We ran HSE06 on interstitial hydrogen near the interfaces of SiO<sub>2</sub> with the two polar faces of Al<sub>0.25</sub>Ga<sub>0.75</sub>N (amorphous SiO<sub>2</sub> on Al<sub>0.25</sub>Ga<sub>0.75</sub>N(0001) (metal polarity), interface 1, 1.0 Å into the SiO<sub>2</sub>, with 1 O bond(s) at charge +1 and 1 Ga bond(s) at charge -1) (remark: one site in one model; a metastable level; the H stays a proton, with its electrons on the stack's own atoms; this method missed its lab check) and found that its (+1/0) charge transition level above the VBM of Al<sub>0.25</sub>Ga<sub>0.75</sub>N is 3.57 eV, its (+1/0) charge transition level below the CBM of Al<sub>0.25</sub>Ga<sub>0.75</sub>N is 0.15 eV, its +1/0 CTL referenced to the VBM of amorphous SiO<sub>2</sub> is 4.56 eV, its E<sub>C</sub> − E<sub>t</sub> (+1/0, a-SiO<sub>2</sub>) is 2.91 eV, its (0/-1) charge transition level above the VBM of Al<sub>0.25</sub>Ga<sub>0.75</sub>N is 2.10 eV and its (0/-1) charge transition level below the CBM of Al<sub>0.25</sub>Ga<sub>0.75</sub>N is 1.62 eV. When a complex of a missing magnesium atom and a titanium-on-magnesium substitution in MgO (charge -2, spin 1, about C2v symmetry, nucleus: Ti with 6 O at 2.09 to 2.21 Å, part of the defect and with the most spin) is calculated with HSE06 (remark: transition-metal guests' couplings missed their lab check; much of the isotropic part may be the PAW potential's error; the orbital term is left out, and may be large), the ⁴⁷Ti isotropic hyperfine coupling constant is 39.4 MHz. We ran HSE06 on N on O's site next to Si on Ga's site in InGaZnO4 (P2/m) (with its cations ordered, on the O site with 2 Ga + 2 Zn neighbours at a mean 2.03 Å, net spin 0 μB at charge +2 and 1 μB at charge +1, in a metastable form at charge +2) (remark: a lower electronic state was found; from an extrapolated curve; such values missed their lab check) and found that its energy released on relaxing charge state +1 from the equilibrium geometry of charge state +2 to its own is 4.40 eV. When Cl on O's site next to Ge on Al's site in alpha-Al2O3 (R-3c) (charge +1, spin 1/2, about C1 symmetry, nucleus: O with 3 Al at 1.85 to 2.01 Å and 1 Ge at 2.18 Å, 2.18 Å from the atom with the most spin) is calculated with r²SCAN on HSE06 geometries (remark: this charge is never the stable one; the sign means little, as η is near 1), the quadrupolar coupling constant χ of oxygen-17 is -1.82 MHz. When a tungsten-on-aluminum substitution in AlN (charge -1, spin 2, about Cs symmetry, nucleus: W with 4 N at 2.03 to 2.17 Å, part of the defect and with the most spin) is calculated with DD-PBE0 on HSE06 geometries (remark: sensitive to the k-mesh), the N↑ − N↓ in the atom's Voronoi cell is 2.484 electrons. When V on Mo's site in MoC (P-6m2) (rich limits set by the pure elements or spontaneous vacancies, ignoring other compounds) is calculated with optB86b-vdW on r²SCAN geometries (remark: not checked against measurements), the dissolution energy of V from bulk V (Mo-rich) is 0.08 eV and the dissolution energy of V from bulk V (C-rich) is -0.37 eV. When a complex of phosphorus at a substitutional site and bismuth at a substitutional site in Ge (lattice parameters fixed at measured values, defect charge +1, total spin 1/2, approximate point group Cs) is calculated with DD-PBE0 on HSE06 geometries (remark: this charge is never the stable one), the net spin magnetization summed over all Bi sites is 0.11 electrons, the net spin magnetization summed over all Ge sites is 0.70 electrons and the net spin magnetization summed over all P sites is 0.19 electrons. We ran r²SCAN on a Ga atom (bonded to 5 O; to 4 O without the defect; 3.41 Å from the defect) at an O vacancy (charge +2; the missing O was bonded to 3 Ga; nearest metals Ga at 1.8 Å, Ga at 2.1 Å, Ga at 2.4 Å, Ga at 2.8 Å and Ga at 3.3 Å) in amorphous Ga<sub>2</sub>O<sub>3</sub> (a-Ga<sub>2</sub>O<sub>3</sub>) (remark: such values missed their lab check; a learned potential made the glass; the structure isn't a minimum in HSE06; includes a lasting rearrangement of the glass) and found that its ⁷¹Ga C_Q is -18.2 MHz and its asymmetry parameter of the nuclear quadrupole interaction is 0.56. We ran DD-r²SCAN on Tc on Si's site in beta-Si3N4 (P63/m) (net spin 2 μB at charge -3 and 3 μB at charge -4, in a metastable form at charge -3) (remark: one charge is never the lowest (negative U); an unsure charge correction; one vibration describes it poorly; such values missed their lab check) and found that its Huang-Rhys parameter for charge state -3, from the relaxed geometry of charge state -4 is 23, its effective phonon energy ħΩ in charge state -3, along the -3/-4 configuration coordinate is 54 meV, its Huang-Rhys parameter for charge state -4, from the relaxed geometry of charge state -3 is 20, its effective phonon energy ħΩ in charge state -4, along the -3/-4 configuration coordinate is 59 meV, its emission linewidth at 0 K for electron capture by the -3 charge state is 0.44 eV and its emission FWHM at 0 K for hole capture in charge state -4 is 0.46 eV. We ran r²SCAN on heavily doped InGaZnO<sub>4</sub> (R3m) in which 1.4×10²¹ manganese atoms per cm³ replace 11.1% of the indium atoms (host crystal with unmixed Ga and Zn layers at its undoped r2SCAN lattice constants, regularly spaced neutral dopants, without spin-orbit effects) (remark: not checked against measurements) and found that its total magnetization per dopant atom is 4 Bohr magnetons, its local magnetic moment of Mn is 3.79 Bohr magnetons and its contribution of Mn's neighbours to the magnetic moment is 0.01 Bohr magnetons. We ran r²SCAN on a Zn atom (bonded to 4 O at 1.93 to 2.27 Å) in amorphous phase of In-Ga-Zn-O with 2:1:3 cation stoichiometry (defect-free, melt-quenched sample 6) (remark: such values missed their lab check; a learned potential made the glass) and found that its ⁶⁷Zn quadrupole coupling C_Q (eQV_zz/h) is 26.6 MHz and its asymmetry parameter of the nuclear quadrupole interaction is 0.62. When the reaction Cl* + H* → HCl(g) (recombinative desorption) at neighbouring atoms of two dimers in one row (Si-Cl and Si-H) on Si(001)-2×1 with H background coverage around the reaction site and one Ge atom just beneath that site (2.36 nm² surface cell) is calculated with r²SCAN+rVV10 (remark: the saddle covers only part of the step), the zero-point energy difference between transition state and initial state is -0.08 eV.